Calculated properties

## Mo3 S8 Ta1 (space group Imm2, #44)
rev-vdW-DF2 results
average volume per atom: 18.1 A^3/atom